r2SCAN+rVV10 gives CuAg3In2 [P1] an average volume per atom of 17.6 Å^3/atom.
optPBE-vdW predicts that PdAlSb [F-43m] has an average volume per atom of 20.9 Å^3/atom.